First-principles data

Crystal & Symmetry & System & Theory & Remark & Result \\
\hline
Sc$_{2}$C$_{3}$N$_{6}$ & R$\bar{3}$c & - & r2SCAN meta-GGA & - & bulk modulus B$_{0}$ 88 GPa \\
Ru$_{4}$Ta$_{3}$Ge & Im$\bar{3}$m & - & DFT (PBEsol) & - & net magnetic moment μ 0.00 μB/atom \\
Sc2BiTe & P63/mmc & (11-28) surface & r2SCAN meta-GGA & - & workfunction 3.53 eV \\
CrCo$_{2}$Li$_{3}$O$_{6}$ & P$\bar{3}$m1 & - & r²SCAN+U & - & enthalpy of formation -1.93 eV per atom \\
Al$_{4}$Ni$_{3}$Fe & Im$\bar{3}$m & - & r2SCAN meta-GGA & - & enthalpy of formation -0.58 eV per atom \\
MoBi$_{2}$O$_{5}$ & Cmmm & - & r²SCAN+rVV10 & - & enthalpy of formation -1.50 eV per atom \\
FeMoO3 & C2/m & - & HSE06 hybrid DFT & - & calculated min. direct gap 1.26 eV; ρ 5.86 g cm⁻³ \\
VLi$_{2}$F$_{6}$ & P4$_{2}$/mnm & - & r²SCAN+U & - & bulk modulus B$_{0}$ 57 GPa \\
Li2VO2 & P-3m1 & - & r²SCAN+U & - & enthalpy of formation -2.07 eV per atom \\
Mg$_{2}$LuH$_{7}$ & C222$_{1}$ & spin-restricted & r²SCAN+rVV10 & - & ρ 4.09 g cm⁻³; E$_{coh}$ per atom 2.75 eV per atom \\
Bi$_{3}$Y$_{2}$Ca$_{3}$ & P6$_{3}$/mcm & - & HSE06 hybrid DFT & - & calculated E$_{gap}$ 0.00 eV \\
PdCu$_{2}$GeO$_{5}$ & Cmc2$_{1}$ & - & r2SCAN meta-GGA & the magnetic order is undecided & net magnetic moment μ 0.06 μB/atom \\
CaSiO$_{3}$ & Imma & (110)-oriented surface & r2SCAN meta-GGA & - & surface energy per unit area 1.43 J/m2 \\
K$_{2}$O & P4$_{2}$/mnm & - & r2SCAN meta-GGA & - & r2SCAN-calculated ε$_{inf}$ 3.12 \\
Ti$_{3}$Ge & Fm$\bar{3}$m & - & r2SCAN meta-GGA & - & net magnetic moment μ 0.46 μB/atom \\
CoFe$_{3}$Li$_{4}$As$_{4}$ & Pban & - & r2SCAN meta-GGA & - & enthalpy of formation -0.48 eV per atom \\
Ba2Zn2Be2Mn2As2Te5 & I-4m2 & (001) surface & r²SCAN+rVV10 & - & surface energy per unit area 0.74 J/m2 \\
SnTiO$_{2}$ & R$\bar{3}$m & - & r²SCAN+U+rVV10 & - & ρ 5.84 g cm⁻³; energy relative to competing phases 201 meV/atom; density of states at the Fermi energy 0.17 per eV per atom \\
OsScBa$_{4}$Li$_{2}$O$_{6}$F$_{6}$ & I4/mmm & - & r²SCAN+rVV10 & - & net magnetic moment μ 0.00 μB/atom \\
In$_{2}$Be$_{3}$O$_{4}$ & I$\bar{4}$2m & - & r2SCAN meta-GGA & - & ρ 4.70 g cm⁻³; energy relative to competing phases 229 meV/atom; E$_{coh}$ per atom 5.16 eV per atom; density of states at the Fermi energy 0.19 per eV per atom \\
NbTiAgO$_{5}$ & P$\bar{1}$ & - & r2SCAN meta-GGA & - & volume per atom 12.7 A^3/atom \\
LaMnHfO5 & P21 & - & r²SCAN+U & - & ρ 7.08 g cm⁻³; energy relative to competing phases 63 meV/atom \\
Fe$_{4}$BiSbO$_{9}$ & Pmc2$_{1}$ & - & r²SCAN+U & - & ρ 5.71 g cm⁻³ \\
CuNb$_{5}$B$_{3}$ & P4/mbm & - & r2SCAN meta-GGA & - & net magnetic moment μ 0.00 μB/atom \\